DFT results

| compound | symmetry | case | theory | remark | surface formation energy [J m⁻²] |
|---|---|---|---|---|---|
| Al7NiTi4 (001) | Immm | 6.0-Å-thick slab | HSEsol | doubtful: it includes the strain energy of another functional's geometry | 2.06 |
| Ga2In3As4Sb (010) | Cm | 8.5-Å-thick slab | LDA | doubtful: it includes the strain energy of another functional's geometry | 0.65 |
| U2Ni3Al | P63/mmc | (10-10) surface, 13.4 Å film | PBEsol | - | 2.13 |
| Hf2CN | P4/nmm | (100) surface, 4.8 Å film | PBEsol | - | 3.66 |